Calculated properties

gas-phase reaction Zn(tfac)2 → Zn(tfac) + tfac, tfac: trifluoroacetylacetonato; PBE0-D3(BJ); Zn-O bond length to the leaving ligand in the reactant 1.939 angstrom; Σ(Wiberg-Mayer bond orders) to the leaving ligand 0.42; total Bader charge of the departing ligand in the reactant complex -0.70 e; electronic dissociation energy to frozen fragments 477 kJ/mol
the gas-phase reaction Zn(OH)2 → Zn(OH) + OH; PBE0-D3(BJ); Zn-O bond length to the leaving ligand in the reactant 1.754 angstrom; Σ(Wiberg-Mayer bond orders) to the leaving ligand 0.51; relaxed stretching force constant of the bond being broken 377 N/m; total Bader charge of the departing ligand in the reactant complex -0.61 e; electronic dissociation energy to frozen fragments 409 kJ/mol
gas-phase reaction Zn(hfac)2 → Zn(hfac) + hfac, hfac: hexafluoroacetylacetonato; PBE0-D3(BJ); Zn-O bond length to the leaving ligand in the reactant 1.941 angstrom; Σ(Wiberg-Mayer bond orders) to the leaving ligand 0.41; total Bader charge of the departing ligand in the reactant complex -0.70 e; electronic dissociation energy to frozen fragments 473 kJ/mol